Calculated properties

[PBE] NaPd3O4 (Pm-3n, cubic), Pb_{Na} defect, 1 in 4: electronic DOS in a window of about ±0.4 eV centered on the Fermi energy = 0.372 states/eV per atom
[GFN1-xTB (tight binding)] Nb2W2S5Se3 (P3m1, trigonal), Nb_{W}[0] defect (next to 3 S and 3 Se), 48-atom cell: electronic DOS in a window of about ±0.4 eV centered on the Fermi energy = 0.628 states/eV per atom
[LDA] TaSnS2Se2 (Pm, monoclinic), Sb_{Se} defect (next to 2 Sn and 1 Ta), 1 in 8: electronic DOS in a window of about ±0.4 eV centered on the Fermi energy = 0.290 states/eV per atom
[GFN1-xTB (tight binding)] Nb4Se7Te (P3m1, trigonal), Sb_{Nb} defect (site 4 of 4), 1 in 12: electronic DOS in a window of about ±0.4 eV centered on the Fermi energy = 1.035 states/eV per atom
[WC] Si4Ge3Sn (P3m1, trigonal): electronic DOS in a window of about ±0.4 eV centered on the Fermi energy = 0.114 states/eV per atom
[vdW-DF-cx] beta-Sn (I4_1/amd, tetragonal): electronic DOS in a window of about ±0.4 eV centered on the Fermi energy = 0.510 states/eV per atom
[PBE+D2] Nb3Mo3Al2C4 (P-3m1, trigonal): electronic DOS in a window of about ±0.4 eV centered on the Fermi energy = 0.493 states/eV per atom
[PBEsol] W3TaMo2B2P2 (Pm, monoclinic): electronic DOS in a window of about ±0.4 eV centered on the Fermi energy = 0.526 states/eV per atom, mixing energy relative to W3Mo3B2P2 and W3Ta3B2P2 in the Amm2 structure = 9.924 meV per atom
[PBE] CoNiB2 (Amm2, orthorhombic), V_{Co}[0] defect, 24-atom cell: electronic DOS in a window of about ±0.4 eV centered on the Fermi energy = 0.450 states/eV per atom, spin polarization around the Fermi energy = -1.63 %
[PBEsol] CuSnO2 (P4/nmm, tetragonal): electronic DOS in a window of about ±0.4 eV centered on the Fermi energy = 0.323 states/eV per atom
[PBEsol] Al3V3C4O4 (Pm, monoclinic): electronic DOS in a window of about ±0.4 eV centered on the Fermi energy = 0.329 states/eV per atom, spin polarization around the Fermi energy = 55.42 %, highest spin magnetic moment among all atomic sites = 1.147 μ_B
[LDA] NiPt3Si4 (Pm, monoclinic), As_{Si} defect (next to 1 Ni, 5 Pt and 2 Si), 25% As: electronic DOS in a window of about ±0.4 eV centered on the Fermi energy = 0.342 states/eV per atom
[PBEsol] Hf2NbMoN4 (P-6m2, hexagonal), V_{N}[0] defect (next to 3 Hf and 3 Nb), 32-atom cell: electronic DOS in a window of about ±0.4 eV centered on the Fermi energy = 0.469 states/eV per atom
[LDA] TaNbC2 (R-3m), W substituting for Nb, 1 in 7: electronic DOS in a window of about ±0.4 eV centered on the Fermi energy = 0.344 states/eV per atom
[vdW-DF-C09] NbWMo2S8 (P1, triclinic) (remark: doubtful): electronic DOS in a window of about ±0.4 eV centered on the Fermi energy = 0.243 states/eV per atom
[r2SCAN] Cu3Au-type AuAg3, Zn_{Au} defect, 1 in 8: electronic DOS in a window of about ±0.4 eV centered on the Fermi energy = 0.262 states/eV per atom
[r2SCAN] ThB12 (Fm-3m): electronic DOS in a window of about ±0.4 eV centered on the Fermi energy = 0.123 states/eV per atom
[PBEsol] hexagonal Pt2Si: electronic DOS in a window of about ±0.4 eV centered on the Fermi energy = 0.216 states/eV per atom
[r2SCAN] Co3Pt3Ni2 (R3m, rhombohedral): electronic DOS in a window of about ±0.4 eV centered on the Fermi energy = 0.953 states/eV per atom, spin polarization around the Fermi energy = -65.31 %, highest spin magnetic moment among all atomic sites = 2.156 μ_B
[LDA] Zr2S3Se (P3m1, trigonal), Se_{S}[0] defect (site 3 of 3), 24-atom cell: electronic DOS in a window of about ±0.4 eV centered on the Fermi energy = 0.271 states/eV per atom
[PBEsol] Ti4CdAlC2 (P-6m2, hexagonal), Al_{Cd}[0] defect, 32-atom cell: electronic DOS in a window of about ±0.4 eV centered on the Fermi energy = 0.517 states/eV per atom
[TPSS] CoCu (P4/mmm, tetragonal): electronic DOS in a window of about ±0.4 eV centered on the Fermi energy = 0.871 states/eV per atom, spin polarization around the Fermi energy = -63.73 %, highest spin magnetic moment among all atomic sites = 1.737 μ_B
[r²SCAN+rVV10] Sn2Mo2Se7S (Pm, monoclinic): electronic DOS in a window of about ±0.4 eV centered on the Fermi energy = 0.289 states/eV per atom
[AM05] Si4GeSn3 (P2, monoclinic), V_{Ge}[0] defect, 32-atom cell: electronic DOS in a window of about ±0.4 eV centered on the Fermi energy = 0.196 states/eV per atom
[r2SCAN] Si3C (Imm2, orthorhombic): electronic DOS in a window of about ±0.4 eV centered on the Fermi energy = 0.099 states/eV per atom
[r2SCAN] WC-type TaC (P-6m2), Mo substituting for Ta, 1 in 18: electronic DOS in a window of about ±0.4 eV centered on the Fermi energy = 0.677 states/eV per atom
[PBE] OsFeNi2B4 (Pm, monoclinic): electronic DOS in a window of about ±0.4 eV centered on the Fermi energy = 0.429 states/eV per atom
[PBEsol] TaWO4 (Cmmm), N substituting for O (next to 2 Ta and 1 W), 1 in 16: electronic DOS in a window of about ±0.4 eV centered on the Fermi energy = 0.439 states/eV per atom
[WC] TiNiSi2 (P4/mmm, tetragonal): electronic DOS in a window of about ±0.4 eV centered on the Fermi energy = 0.515 states/eV per atom
[vdW-DF-cx] BaNb3O6 (R3m, rhombohedral), Ta_{Nb} defect, 1 in 9: electronic DOS in a window of about ±0.4 eV centered on the Fermi energy = 0.391 states/eV per atom
[PBE] Zr4H7O (P-43m), Sc substituting for Zr, 1 in 8 (remark: doubtful): electronic DOS in a window of about ±0.4 eV centered on the Fermi energy = 0.219 states/eV per atom
[r²SCAN+rVV10] La2Zn17 (R-3m, rhombohedral): electronic DOS in a window of about ±0.4 eV centered on the Fermi energy = 0.249 states/eV per atom